Calculated properties

## the reaction BH2Cl* → BHCl* + H* on Ni(111)
rev-vdW-DF2 results
B-H distance in the transition state (breaking bond): 1.64 Å
magnitude of the transition state's imaginary frequency (rigid slab): 536 cm-1
net Bader charge on the adsorbate in the transition state: -0.23 e
zero-point correction to the forward barrier: -0.11 eV

## decomposition of surface-bound BH₂Cl to surface-bound BHCl and hydrogen adatom on Mo(110)
rev-vdW-DF2 results
B-H distance in the transition state (breaking bond): 1.73 Å
magnitude of the transition state's imaginary frequency (rigid slab): 532 cm-1
net Bader charge on the adsorbate in the transition state: -0.88 e
zero-point correction to the forward barrier: -0.11 eV

## the reaction BHOC(CH3)(CHC(CH3)(O))* → BOC(CH3)(CHC(CH3)(O))* + H* on Ir(211)
rev-vdW-DF2 results
B-H distance in the transition state (breaking bond): 1.26 Å
magnitude of the transition state's imaginary frequency (rigid slab): 501 cm-1
net Bader charge on the adsorbate in the transition state: 0.09 e
zero-point correction to the forward barrier: -0.07 eV

## decomposition of surface-bound BH₂ to surface-bound BH and hydrogen adatom on Co(0001)
rev-vdW-DF2 results
B-H distance in the transition state (breaking bond): 1.88 Å
magnitude of the transition state's imaginary frequency (rigid slab): 585 cm-1
net Bader charge on the adsorbate in the transition state: -0.16 e
zero-point correction to the forward barrier: -0.07 eV